[HISS+SOC] Sr3Be3Sb2AsH3 [R3]: computed VBM–CBM gap = 2.15 eV
[optPBE-vdW] ordered CdS0.6Se0.2Te0.2 [R3m, #160]: computed VBM–CBM gap = 0.00 eV
[HISS] Cs2SeI4 [I4/mmm, #139]: computed VBM–CBM gap = 2.97 eV
[HSE06] Al6SbAs5 [Cm, #8]: computed VBM–CBM gap = 0.63 eV
[PBEsol+DMFT] L21 AlCo2Ta, under uniaxial strain of -1.5% in the [110] direction: computed VBM–CBM gap = 0.00 eV
[HISS] SrSnO3 (strontium tin oxide) [Cmcm, #63], under uniaxial strain of +0.8% in the [100] direction: computed VBM–CBM gap = 5.02 eV; vs expt.: unstrained SrSnO3 (orthorhombic, Pnma): optical gap 3.88 eV (powder, UV-Vis reflectance)
[r²SCAN] MgCdHg4Te6 [P3m1], +1.5% biaxial strain in the (0001) plane, other dimensions held: computed VBM–CBM gap = 0.00 eV
[PBEsol+SOC] W2CrSi2C5 [P3m1]: computed VBM–CBM gap = 0.00 eV
[HSE06] TiZr2N [Immm]: computed VBM–CBM gap = 0.00 eV
[HSE06] ordered Sn0.5Ge0.5Te [Pm, #6] (remark: doubtful): computed VBM–CBM gap = 0.29 eV
[HISS] gallium aluminum arsenide Ga2AlAs3 [Cmc21, #36]: computed VBM–CBM gap = 2.11 eV
[HSE06] Ba2CuO2I [R-3m]: computed VBM–CBM gap = 3.77 eV
[DSH] francium lead fluoride FrPbF3 [Pm-3m, #221]: computed VBM–CBM gap = 5.52 eV
[PBEsol0+SOC] In2Ga3AsP4 [Imm2]: computed VBM–CBM gap = 2.15 eV
[r²SCAN] Sr2Ca3Bi2O2 [P-4m2]: computed VBM–CBM gap = 1.04 eV
[MVS] intermetallic Cu3Al [I4/mmm, #139], same cell size and shape as Co3Al: computed VBM–CBM gap = 0.00 eV